{"compound": "hydroxylated (101) face of α-cristobalite (SiO2) bearing 4.9 Q³ silanols per nm²", "system": "etch step (*O)3GeF + HF(g) → (*O)2GeF2 + *OH (HF breaking the Ge-O back bond; Ge in place of the reacting Si atom), cell area 1.63 nm²", "method": "RPBE//r2SCAN+rVV10", "remark": "not checked against measurements", "ΔE_ads prior to reaction (< 0 when bound) [eV]": -0.35, "reaction energy from separated reactants to product [eV]": 0.05, "reaction energy from separated reactants to product at the most favorable site found [eV]": 0.06}
{"compound": "otherwise H-covered Si(001) with a (2×1) reconstruction", "system": "reaction SiH3CH3(g) → SiH2CH3* + H* (dissociative adsorption) at the two atoms of one dimer (bare Ge and bare Ge), 2.36 nm² supercell", "method": "rev-vdW-DF2//r2SCAN+rVV10", "remark": "not checked against measurements", "adsorption energy of the reactant before it reacts (negative values mean binding) [eV]": -0.41, "reaction energy relative to the separated reactants [eV]": -1.56}
{"compound": "Si(100)-(2×1):Cl with one Cl per dimer atom", "system": "etch step (*Ge)(*Si)(*SiCl)SiCl + HCl(g) → (*Si)(*SiCl)SiCl2 + *GeH (HCl breaking the Si-Ge back bond; Ge in place of one of the site's Si neighbours), cell area 1.18 nm²", "method": "HSE06-D3(BJ)//r2SCAN+rVV10 with a ωB97M-V cluster correction", "remark": "not checked against measurements", "ΔE_ads prior to reaction (< 0 when bound) [eV]": -0.14, "reaction energy from separated reactants to product [eV]": 0.30}
{"compound": "clean Ge(001)-2×1, strained by +1.5% in its plane", "system": "reaction Ge2H6(g) → GeH3* + GeH3* (dissociative adsorption; the two halves go to the two atoms of one dimer) at whichever two nearby dimer atoms give the lowest path (bare Ge and bare Ge), 2.64 nm² cell", "method": "r2SCAN+rVV10", "remark": "not checked against measurements", "adsorption energy of the reactant before it reacts (negative values mean binding) [eV]": -0.62, "reaction energy relative to the separated reactants [eV]": -1.98}
{"compound": "(0001) surface of β-Si3N4 covered by 6.0 NH2 and 6.0 NH per nm²", "system": "reaction N-H* + Hf(NEt2)4 → N-Hf(NEt2)3* + HNEt2 (first ligand exchange), 1.50 nm² supercell", "method": "HSE06-D3(BJ)//r2SCAN+rVV10", "remark": "not checked against measurements", "adsorption energy of the reactant before it reacts (negative values mean binding) [eV]": -1.03, "reaction energy with both reactants and products at infinite separation [eV]": -0.73, "reaction energy at the most stable site found, from separated reactants to separated products [eV]": -0.78, "reaction energy excluding product desorption (separated reactants to adsorbed products) [eV]": -0.07}